Calculated properties

Formula  System  Theory  Remark  e²qQ/h for ⁶⁹Ga [MHz]
wurtzite GaN  F–O complex (F(i)–O(N)), charge +1, spin 1/2, about C1 symmetry, nucleus: Ga with 4 N at 1.95 to 1.96 Å, 2.7 Å from the atom with the most spin  DD-PBE0 on HSE06 geometries  this charge is never the stable one; the sign means little, as η is near 1  2.73
beta-Ga2O3  vacancy–Ge complex (VGa–GeGa), charge -1, spin 1/2, on the Ga site with 4 O at a mean 1.84 Å and the Ga site with 4 O at a mean 1.84 Å, about Cs symmetry, nucleus: Ga with 4 O at 1.83 to 1.87 Å, 4.14 Å from the atom with the most spin, mean of 2 alike  DD-PBE0 on HSE06 geometries  this charge is never the stable one; the sign means little, as η is near 1  16.2